Simulation summary

crystal	space group	system	functional	magnetization M [μB/atom]
Co4Si3Zn	R3	-	OFR2	0.3
MnRhCoSi	F-43m	-3% biaxial strain in the (001) plane, other dimensions held	HSE06	1.3
Ca2CoCuO4	Immm	Immm order with 100% unlike pairs	r2SCAN+rVV10	0.4
Al2FeHgRh4	P4/mmm	-	N12	0.5
FeRu2Sc3	P4/mmm	at 12 GPa	PBEsol	0.2
MgMnSe2	P-4m2	+2% biaxial strain in the (001) plane	LDA (VWN)	1.2
Co6Ge5Al	Cmmm	-	r2SCAN+rVV10	0.4
IrCo4	C2/m	-	PBEsol	1.2